Within r²SCAN+rVV10, Bi2Al4O9 (001)/Pb2ZrTiO6 (110) [perovskite (100)] is found to have a work per unit area to separate the interface into two free surfaces of 1.01 J m-2, a shortest film–substrate distance of 2.11 Å and an interfacial dipole energy of -0.06 eV.

Within r²SCAN with HSE06 band edges, Pb on GaP(001) (remark: this method failed a lab check: a barrier's change between two contacts on one III–V crystal; this method failed a lab check: a barrier's change between two nitrides or other such compounds on Si or Ge) is found to have an n-type SBH of 1.61 eV and a p-type SBH of 0.63 eV.

Within r²SCAN+rVV10, the Ag (111)/TaN-terminated tungsten carbide-structured TaN (10−11) interface is found to have a reversible work per unit area to separate the interface into two free surfaces of 1.96 J m-2, an adhesion work (no more than twice the surface energy of the metal) of 1.96 J m-2, a wetting angle of 54 deg and an interface distance d_int of 2.46 Å.

Within r²SCAN, Si (100) contacted by VSi2, with interfacial Ir is found to have an interface energy E_int of 1.23 J m-2.

B-for-Si substitution at the graded interface of SiO2 with (001)-oriented Si (impurity sheet density 1.69×10¹⁴ cm⁻²) was studied in HSE06 (remark: a nearly equal site gives another shift; an idealized interface; this method failed its lab check), where its segregation energy from bulk Si equals -0.05 eV.

Within a dielectric-dependent hybrid + spin-orbit coupling, the SrHfO3/Ba0.5Pb0.5SnO3 interface, pseudomorphic on LaInO3(001) is found to have a ΔE_v (SrHfO3 relative to Ba0.5Pb0.5SnO3) of -0.307 eV, a theoretical E_g(SrHfO3) of 6.386 eV and a theoretical E_g(Ba0.5Pb0.5SnO3) of 2.972 eV.

the monolayer PtS2/Ta (100) interface was studied in r²SCAN+rVV10 with HSE06 band edges (remark: the sheet didn't stay whole; this method failed a lab check: a barrier's change between two contacts, against spectra), where its n-type SBH equals 2.057 eV and its p-type SBH equals 0.593 eV.

I-42d CuPN2(110) on Cmcm InVO4(001) was studied in r²SCAN+rVV10 with HSE06 band edges, where its ΔE_v (CuPN2 relative to InVO4) equals 2.17 eV and its ΔE_c (CuPN2 relative to InVO4) equals 0.81 eV.

I-42d CuBS2(103) on P-3m1 SrMg2Bi2(10-11) was studied in r²SCAN+rVV10 with HSE06 band edges, where its ΔE_v (CuBS2 relative to SrMg2Bi2) equals -1.85 eV and its ΔE_c (CuBS2 relative to SrMg2Bi2) equals 0.32 eV.

P4/mmm BaNb4O6(001) on Pa-3 RuTe2(100) was studied in r²SCAN+rVV10 with HSE06 band edges (remark: this method failed a lab check: a barrier's change between two metals on one substrate), where its n-type SBH equals -0.36 eV and its p-type SBH equals 1.06 eV.

Within r²SCAN+rVV10 with HSE06 band edges, the monolayer SnS/Ni (111) interface (remark: this method failed a lab check: a barrier's change between two contacts, against spectra) is found to have an n-type SBH of 0.692 eV and a p-type SBH of 1.446 eV.

PdHg (110)/NaInSe2 (10-14) was studied in r²SCAN+rVV10, where its shortest film–substrate distance equals 2.61 Å and its interfacial dipole energy equals 0.62 eV.

ScNiSb (110)/AlInAs2 (100) [zincblende (110)] was studied in r²SCAN+rVV10, where its work per unit area to separate the interface into two free surfaces equals 2.10 J m-2, its shortest film–substrate distance equals 2.43 Å and its interfacial dipole energy equals -0.18 eV.

rhombohedral Al2O3 (0001)/RbNdS2 (0001) was studied in r²SCAN+rVV10, where its work per unit area to separate the interface into two free surfaces equals 0.46 J m-2, its shortest film–substrate distance equals 2.47 Å and its interfacial dipole energy equals 2.88 eV.

Within a dielectric-dependent hybrid + spin-orbit coupling, the β-Al0.5In0.25Ga1.25O3/β-Al0.75In0.25GaO3 interface, pseudomorphic on β-Ga2O3(−201) is found to have a ΔE_c (β-Al0.75In0.25GaO3 relative to β-Al0.5In0.25Ga1.25O3) of 0.241 eV, a theoretical E_g(β-Al0.5In0.25Ga1.25O3) of 5.183 eV and a theoretical E_g(β-Al0.75In0.25GaO3) of 5.527 eV.

Within r²SCAN+rVV10, P4/mmm FePt(101) on P-3m1 SrMg2As2(10-11) is found to have a shortest film–substrate distance of 2.60 Å and an interfacial dipole energy of 1.92 eV.

Within r²SCAN+rVV10, Ti2InN (0001)/CoB (001) is found to have a work per unit area to separate the interface into two free surfaces of 6.59 J m-2, a shortest film–substrate distance of 2.34 Å and a ΔΦ (Ti2InN relative to CoB) of -0.47 eV.

Within HSE06 + spin-orbit coupling, the InP/In0.9375Ga0.0625As0.25P0.75 interface, pseudomorphic on InP(001) is found to have a ΔE_c (In0.9375Ga0.0625As0.25P0.75 relative to InP) of -0.113 eV, a ΔE_v (InP relative to In0.9375Ga0.0625As0.25P0.75) of -0.158 eV, a theoretical E_g(InP) of 1.384 eV and a theoretical E_g(In0.9375Ga0.0625As0.25P0.75) of 1.113 eV.

Within r²SCAN+rVV10, Si (100)/Cu2SiS3 (010) is found to have a work per unit area to separate the interface into two free surfaces of 1.10 J m-2, a shortest film–substrate distance of 2.22 Å and an interfacial dipole energy of -0.18 eV.

F-43m GaP(110) on Pbca HfO2(010) was studied in r²SCAN+rVV10 with HSE06 band edges, where its ΔE_v (GaP relative to HfO2) equals 3.49 eV and its ΔE_c (GaP relative to HfO2) equals -0.31 eV.

Pt_Ti at the TiN(001)/Si(001) interface (impurity sheet density 0.67×10¹⁴ cm⁻²) was studied in r²SCAN (remark: an idealized interface; this method failed its lab check), where its n-type SBH modulation by the interfacial dopant, relative to the undoped contact equals 0.06 eV.

Within r²SCAN+rVV10 with HSE06 band edges, PtTeS/HfS2 bilayer (remark: this method failed a lab check: barrier for holes) is found to have a ΔE_v (HfS2 relative to PtTeS) of -0.389 eV.

Within r²SCAN+rVV10 with dielectric-dependent hybrid r²SCAN band edges, I-42d CdSnAs2(100) on I-42d CuInTe2(001), fit 2 (remark: not checked against measurements) is found to have a ΔE_v (CdSnAs2 relative to CuInTe2) of -0.45 eV and a ΔE_c (CdSnAs2 relative to CuInTe2) of -1.04 eV.

the Zn0.8125Cd0.1875Se/In0.3125Ga0.6875As0.625P0.375 interface, pseudomorphic on Ge(110) was studied in HSE06 + spin-orbit coupling (remark: this method failed a lab check: barrier for electrons), where its ΔE_c (In0.3125Ga0.6875As0.625P0.375 relative to Zn0.8125Cd0.1875Se) equals 0.043 eV.